DFT results

- Cu2CdZrS2Se2 (Fmm2): r2SCAN lowest q = 0 optical phonon frequency ν_opt (minus sign if imaginary) 50.82 1/cm
- hexagonal Te₂Se (No. 186), +1% uniaxial strain along [1-100]: LDA lowest q = 0 optical phonon frequency ν_opt (minus sign if imaginary) 28.02 1/cm
- Pt2CoAl3 (P4/mmm), +1.5% uniaxial strain along [110]: HSE06 lowest q = 0 optical phonon frequency ν_opt (minus sign if imaginary) 48.13 1/cm
- KNaSn2Bi2 (P4mm): PBEsol lowest q = 0 optical phonon frequency ν_opt (minus sign if imaginary) 34.84 1/cm
- M'-type YTaO₄, +4.5% shear strain between [010] and [100]: HSE06 lowest q = 0 optical phonon frequency ν_opt (minus sign if imaginary) 113.4 1/cm
- tetragonal SrPtGe₃ (No. 107), +1.2% uniaxial strain along [001]: PBEsol lowest q = 0 optical phonon frequency ν_opt (minus sign if imaginary) 90.00 1/cm
- tetragonal AgZr₂Au₃ (No. 123): PET-OMAD-S (machine-learned potential) lowest q = 0 optical phonon frequency ν_opt (minus sign if imaginary) 60.31 1/cm
- rhombohedral AgTlSe₂ (No. 166): HSE06 lowest q = 0 optical phonon frequency ν_opt (minus sign if imaginary) -64.36 1/cm
- hexagonal SrPdZn₄ (No. 187): PET-OMat-S (machine-learned potential) lowest q = 0 optical phonon frequency ν_opt (minus sign if imaginary) 82.92 1/cm
- ScNaSSe (R3m): GAM lowest q = 0 optical phonon frequency ν_opt (minus sign if imaginary) 76.80 1/cm
- orthorhombic MnFe₂Si₃ (No. 65), on the lattice of MnFe2Ge3: r2SCAN lowest q = 0 optical phonon frequency ν_opt (minus sign if imaginary) 167.2 1/cm
- rhombohedral SrHfO₃ (No. 161), on the lattice of SrTiO3: r2SCAN lowest q = 0 optical phonon frequency ν_opt (minus sign if imaginary) -93.09 1/cm, mean high-frequency relative permittivity 4.150, n_avg (long-wavelength limit, mean over directions) 2.037, Δn (n_e − n_o) -0.033
- Hf2Mn3Ga (R-3m), +1% biaxial strain in the (0001) plane: HSE06 lowest q = 0 optical phonon frequency ν_opt (minus sign if imaginary) 111.0 1/cm
- rhombohedral Pb₄HgSe₂Te₃ (No. 160): PBEsol lowest q = 0 optical phonon frequency ν_opt (minus sign if imaginary) 25.23 1/cm
- monoclinic GaAlNP (No. 9): PET-OMat-S (machine-learned potential) lowest q = 0 optical phonon frequency ν_opt (minus sign if imaginary) 141.3 1/cm
- tetragonal RuCu₈ (No. 139), at 12 GPa: PET-MAD-S 1.6 (machine-learned potential) lowest q = 0 optical phonon frequency ν_opt (minus sign if imaginary) 150.3 1/cm
- trigonal BaMnWO₆ (No. 149), +2% uniaxial strain along [11-20]: HSE06 lowest q = 0 optical phonon frequency ν_opt (minus sign if imaginary) 71.87 1/cm
- cubic ordered Cd₀.₇₅Hg₀.₂₅S (No. 215): r2SCAN lowest q = 0 optical phonon frequency ν_opt (minus sign if imaginary) 34.02 1/cm
- monoclinic VF₂Cl₂ (No. 13), at 1.5 GPa: rVV10 lowest q = 0 optical phonon frequency ν_opt (minus sign if imaginary) 58.54 1/cm
- tetragonal NiIn₆ (No. 123): PBEsol lowest q = 0 optical phonon frequency ν_opt (minus sign if imaginary) 14.93 1/cm
- rhombohedral CuInS₂ (No. 160): PBEsol lowest q = 0 optical phonon frequency ν_opt (minus sign if imaginary) 43.57 1/cm, in-plane (⊥ c) lattice thermal conductivity at room temperature 6.130 W/m·K [experiment: CuInS2 (chalcopyrite, I-42d): thermal conductivity 0.037 W/(cm K)]
- tetragonal MoNi₆Zn (No. 123), on the lattice of MoPd6Zn: PBEsol lowest q = 0 optical phonon frequency ν_opt (minus sign if imaginary) 59.53 1/cm
- tetragonal Mn₂Fe₄Al₃In₃ (No. 139): MACE-MPA-0 (machine-learned potential) (remark: doubtful: it relaxed to a cell whose proportions differ from the given one's by over 8%) lowest q = 0 optical phonon frequency ν_opt (minus sign if imaginary) -63.39 1/cm
- CdI2-type HfSe₂, -0.8% uniaxial strain along [11-20]: PET-OMAD-S+D3(BJ) (machine-learned potential) lowest q = 0 optical phonon frequency ν_opt (minus sign if imaginary) 107.0 1/cm